Calculated properties

| crystal | space group | functional | remark | result |
|---|---|---|---|---|
| orthorhombic ErNiSi3 | Cmmm | r²SCAN | - | ρ_calc 6.47 g/cc; ΔE vs. competing phases -16 meV per atom; DOS at EF 0.22 per eV per atom |
| tetragonal TlNdTe4 | P4/nbm | r2SCAN+rVV10 | 4f moments left out | net spin moment 0.00 μB per atom |
| trigonal PbAcI | P-3m1 | vdW-DF-cx | - | exfoliation energy normalised by in-plane area 11.8 meV/Å² |
| wurtzite cuprous hydride | - | HSE06 | - | calculated smallest direct gap 2.43 eV |